Computed values

Crystal & Symmetry & Case & Theory & Result \\
\hline
Br9Rb3Sb2 & P-3c1 & - & r2SCAN+rVV10 & density 4.05 g/cm³; energy above competing phases 7 meV/atom; cohesive energy 2.81 eV/atom \\
MgSn4Te5 & I4/m & - & HSE & theoretical band gap 0.3 eV \\
La2O7Pt2 & Fd-3m & - & r²SCAN & bulk modulus 192 GPa \\
AgKSe2 & Imma & - & r2SCAN+rVV10 & formation energy -0.5 eV/atom \\
Ni4O17Pr8 & C2 & - & r²SCAN & density 7.34 g/cm³; energy above competing phases 26 meV/atom \\
LaO6Ru2Sr & Pmn21 & (101) surface plane & r²SCAN & surface energy 1.4 J/m2 \\
LaNb2O6 & Pnma & - & r²SCAN & width of the hyperbolic range of photon energy 0.21 eV; chroma C* 7; lightness L* 38; redness a* -2; yellowness b* -6; share of sunlight that a flat surface absorbs 78 % \\
TiTa2W2N3 & I4/mmm & - & r²SCAN & net magnetic moment 0.0 μB/atom \\